DFT results

* hexagonal CaIn2 in P63/mmc: DFT-LDA electronic DOS in a window of about ±0.4 eV centered on the Fermi energy 0.167 states/eV per atom
* BiAlPAs in Pmm2, at 0.5 GPa: DFT (PBEsol) (remark: doubtful) electronic DOS in a window of about ±0.2 eV centered on the Fermi energy 0.188 states/eV per atom
* rhombohedral Bi2O6PbZn in R3: DFT (PBEsol) cell volume per atom 14.1 Å^3/atom
* cubic AgMo6Pt in Pm-3: DFT (r2SCAN) electronic DOS in a window of about ±0.2 eV centered on the Fermi energy 0.739 states/eV per atom
* Sc2GaAlN4 in P3m1, -1% biaxial strain in the (0001) plane: DFT (PBEsol) (0001) out-of-plane strain 1.074 %
* Sr3ZrHfTiO9 in Amm2, +1.5% biaxial strain in the (100) plane: DFT (r2SCAN) maximum first-shell Ti–neighbour separation r_max 2.015 angstrom, (100) out-of-plane strain -0.861 %
* PdZrP2 in P4/nmm, on the lattice of NiZrP2: DFT (r2SCAN) calculated band gap 0.00 eV
* rhombohedral digallium trisulfide in R-3c: DFT (PBE) shear modulus (VRH average) 26.91 GPa, Young's modulus (Voigt–Reuss–Hill average) 72.88 GPa, elastic stiffness c11 137.3 GPa, elastic stiffness c12 76.17 GPa, elastic stiffness c13 45.38 GPa
* rock salt titanium(III) nitride in Fm-3m, +0.75% biaxial strain in the (001) plane: optB88-vdW electronic DOS in a window of about ±0.2 eV centered on the Fermi energy 0.444 states/eV per atom, average Fermi velocity 6.719 10⁵ m/s, strain energy 2.073 meV atom⁻¹, average in-plane stress (tensile positive) 4.634 GPa
* monoclinic HfI8Ti in P2, -1% uniaxial strain along [100]: DFT (PBE) (remark: doubtful) me* 2.32 m_0
* Be12Ta in I4/mmm, +1.5% biaxial strain in the (100) plane: DFT (PBEsol) electronic DOS in a window of about ±0.4 eV centered on the Fermi energy 0.190 states/eV per atom, average in-plane stress (tensile positive) 5.314 GPa
* orthorhombic Fe2Ni3Pt3 in Cmmm, at 20 GPa: DFT (PBE) electronic DOS in a window of about ±0.2 eV centered on the Fermi energy 0.806 states/eV per atom, spin polarization P close to the Fermi level -52.52 %, largest local magnetic moment (spin contribution) 2.978 μB
* rhombohedral Co3Fe3Si2 in R3m, -4.5% biaxial strain in the (0001) plane, other dimensions held: WC calculated band gap 0.00 eV
* trigonal AlGaN2 in P3m1, +1.5% biaxial strain in the (10-10) plane: DFT (PBEsol) calculated band gap 2.33 eV
* rhombohedral GeSc2SnTe5 in R3m: optB88-vdW electronic DOS in a window of about ±0.2 eV centered on the Fermi energy 0.208 states/eV per atom
* monoclinic Ge2HfO8Si in Pm: vdW-DF2 direction-averaged hole mass mh (harmonic mean) 1.684 m_0
* cubic scandium(III) nitride: PBE+rVV10L electronic DOS in a window of about ±0.2 eV centered on the Fermi energy 0.024 states/eV per atom, shear modulus (VRH average) 159.7 GPa, Young's modulus (Voigt–Reuss–Hill average) 380.0 GPa, elastic stiffness c11 404.9 GPa, elastic stiffness c12 103.9 GPa, elastic stiffness c44 166.1 GPa
* tetragonal Br3Cl3Ge2K2 in P-4m2: DFT (PBEsol) (remark: doubtful: the gap is so narrow that the bands may be inverted) direction-averaged hole mass mh (harmonic mean) 0.029 m_0
* BrGe2P, freestanding sheet, -2.4% uniaxial strain along a shortest lattice vector: HSE06@PBE calculated Eg (direct) 1.966 eV
* orthorhombic B2HfMn3O8 in Pmc21: PBE+U E_form -2.76 eV/atom
* Ga4NPAs2 in I-4, +1% biaxial strain in the (001) plane: GFN1-xTB (tight binding) strain energy 1.251 meV atom⁻¹, average in-plane stress (tensile positive) 0.987 GPa
* monoclinic CoIr2RuSi8 in P2/m, on the lattice of RuCoNi2Si8: DFT (PBEsol) calculated band gap 0.00 eV
* rhombohedral GeNi4Si3 in R3: revTPSS E_form -0.45 eV/atom
* monoclinic Hf2O8SiZr in P2: SCAN (remark: doubtful: it includes the strain energy of another functional's geometry) E_form -3.52 eV/atom
* cubic Si7Sn in P-43m, +0.5% biaxial strain in the (001) plane: GFN1-xTB (tight binding) (remark: without LO-TO splitting) highest-frequency Γ mode without LO–TO splitting 439 cm⁻¹
* trigonal S5SeSn2Ti in P3m1, +2.25% uniaxial strain along [0001]: rev-vdW-DF2 strain energy 0.699 meV atom⁻¹, σ (uniaxial, tension positive) 0.560 GPa
* hexagonal Mo2N3W in P-6m2, +1% biaxial strain in the (11-20) plane: DFT (r2SCAN) electronic DOS in a window of about ±0.4 eV centered on the Fermi energy 0.463 states/eV per atom, strain energy 4.596 meV atom⁻¹, average in-plane stress (tensile positive) 7.393 GPa
* Lu4P2O3 in P-6m2: SevenNet-0+D3(BJ) (machine-learned potential) compression modulus 108 GPa
* hexagonal C2NbTa in P-6m2, +1.6% biaxial strain in the (0001) plane, other dimensions held: PET-OMat-S (machine-learned potential) lowest Γ-point phonon frequency excluding acoustic modes (imaginary reported as negative) 180.1 cm⁻¹
* S2Se2TaW, freestanding sheet: DFT (PBE) electronic DOS in a window of about ±0.2 eV centered on the Fermi energy 0.487 states/eV per atom
* trigonal zinc silicon nitride in P3m1, at 6 GPa: MACE-MPA-0 (machine-learned potential) (remark: without LO-TO splitting) highest-frequency Γ mode without LO–TO splitting 994 cm⁻¹
* Pt2GeSi in P4/mmm, at 2 GPa: DFT (PBE) cell volume per atom 15.6 Å^3/atom